Compound & Space group & System & Method & Result & measured \\
\hline
TiTaNb$_{2}$N$_{4}$ & P4/mmm & at 3 GPa & DFT (PBEsol) & lattice constant a 3.064 Å; lattice constant c 8.625 Å; density 9.652 g/cm³; mean distance to the nearest neighbour 2.127 Å; shortest distance from N to its first shell of neighbours 2.107 Å; longest distance from N to its first shell of neighbours 2.205 Å & - \\
wurtzite AlAs & P6$_{3}$mc & - & r2SCAN meta-GGA & lattice constant a 4.005 Å; lattice constant c 6.589 Å; density 3.697 g/cm³; mean distance to the nearest neighbour 2.456 Å; shortest distance from Al to another atom 2.456 Å & AlAs (zincblende, F-43m): density = 3.717 g/cm³ (300 K) \\